Computed values

| compound | case | method | remark | lower limit of log10 of the uptake rate on Ru(0001) over that on SiO2 (150 °C) | lower limit of log10 of the uptake rate on Ru(0001) over that on SiO2 (250 °C) | lower limit of log10 of the uptake rate on Ru(0001) over that on SiO2 (350 °C) | upper limit of log10 of the uptake rate on Ru(0001) over that on SiO2 (150 °C) | upper limit of log10 of the uptake rate on Ru(0001) over that on SiO2 (250 °C) | upper limit of log10 of the uptake rate on Ru(0001) over that on SiO2 (350 °C) |
|---|---|---|---|---|---|---|---|---|---|
| bare ruthenium(0001) versus amorphous SiO₂, OH coverage 4.1 nm⁻² | initial uptake of tricarbonyl(trimethylenemethane)ruthenium after the inhibitor 1,3-dimethylimidazol-2-ylidene (100 Pa; a full layer wherever it stays), precursor gas at 10 Pa | transition-state theory on optB88-vdW//r²SCAN+rVV10 (no better than guessing on published processes) | r2SCAN+rVV10 missed its lab check on sticking probabilities; first steps on ideal surfaces, not a film's selectivity; one patch of a glass that a learned potential made; the limits are for a further step that takes 1 s or no time; the reference surface relaxed to a lower form; the slab has a lower form; this approach missed its lab check on selectivity; uptake on Ru(0001) may be too low; uptake on SiO2 may be too high | -39.3 | -31.7 | -26.6 | -38.1 | -28.3 | -23.1 |